hybrid DFT (HSE06) predicts that ZrTa₅ in #10 has a DOS near E_F (about ±0.4 eV) of 1.115 states/eV per atom.

DFT (r2SCAN) predicts that Rb₃BiF₆ in #146 has a static ε_r of 6.1.

SCAN predicts that Pb₂Cd₂S₃Te in #8 ([010] axis strained uniaxially by -0.8%) has a calculated E_g (direct) of 1.261 eV.

hybrid DFT (HSE06) gives Ga₃Al₂N₄Sb in #160 a heat of formation of -0.70 eV atom⁻¹.

DFT (PBEsol) gives AgHg₂AlTe₄ in #121 a lowest zone-center optical phonon frequency (negative if imaginary) of 25.38 cm-1.

DFT (PBEsol) gives Zr4RuRh in P4/mmm a volume per atom of 18.5 A^3/atom.

PET-OMat-S (machine-learned potential) predicts that In₄AsSb₃ in #25 (+2% biaxial strain parallel to (001), zero out-of-plane strain) has a lowest zone-center optical phonon frequency (negative if imaginary) of 37.46 cm-1.

DFT (r2SCAN) gives GaAl₅P₃As₃ in #25 (lattice parameters set to GaAl₅P₃Sb₃ values) a calculated energy gap of 1.62 eV.

vdW-DF3-opt2 gives ScZrW₄ in #216 a volume per atom of 18.3 A^3/atom.

HLE17 predicts that Ra₂AsI in #166 ([112̄0] axis strained uniaxially by -3%) has a calculated energy gap of 1.88 eV.

hybrid DFT (HSE06) predicts that K₂LiScI₃Br₃ in #8 has a calculated energy gap of 3.60 eV.

hybrid DFT (HSE06) gives CdHgZn₂Se₄ in #156 a calculated E_g (direct) of 1.065 eV.

r2SCAN+D3(BJ)-ATM gives tetragonal LiYO₂ in #141 a calculated E_g (direct) of 5.139 eV.

hybrid DFT (HSE06) gives RhNiMg2 in P4/mmm a calculated energy gap of 0.00 eV.

DFT (r2SCAN) predicts that Sn3Ge3Pb4 in R3m has a heat of formation of 0.17 eV atom⁻¹.

DFT (PBEsol) predicts that Sc2GeC in P63/mmc has a single-crystal elastic constant C33 of 223.4 GPa, a single-crystal elastic constant C44 of 73.86 GPa, a Poisson's ratio (Voigt–Reuss–Hill average) of 0.219, a polycrystalline P-wave velocity of 6.846 km/s, a transverse elastic wave velocity in the polycrystal of 4.108 km/s and a θ_D from the mean sound velocity of 534.4 K.